Calculated properties

C₃H₆Cl₄N₃O₂P₃ (Cmc2₁) / r²SCAN+rVV10 / hole mass (along c) 6.2 m_e / hole mass (along b) 7.5 m_e
SrZnGe₂ (Cmcm) / DFT (r2SCAN) / states at the Fermi level 0.26 per eV per atom
MgH₂Se₂O₈ (P2₁/c) / DFT (r2SCAN) / elastic constant (C46) 1.7 GPa
CrIr₄ (I4/m) / DFT (r2SCAN) / theoretical band gap 0.00 eV
SrCdF₄ (I4₁/a) / r²SCAN shifted to the HSE06 gap / refractive index at long wavelengths 1.52 / electronic permittivity 2.32 / refractive index at 589 nm 1.53 / birefringence at long wavelengths 0.001 / birefringence at 589 nm 0.001 / Abbe number 81
Sc₃AuN (Imma) / DFT (r2SCAN) / permittivity at 633 nm (ε1) 5.4 / permittivity at 633 nm (ε2) 11
CaIn₂F₈ (C2/m) / DFT (r2SCAN) / mean electron effective mass 0.61 electron masses
Fe₅Co₂ (R3̄m) / DFT (r2SCAN) / field gradient Vzz (Co) 0.25 ×10²¹ V/m² / field gradient's asymmetry (Co) 0.00 / quadrupole coupling size (Co) 2.52 MHz / highest NQR line (Co) 0.540 MHz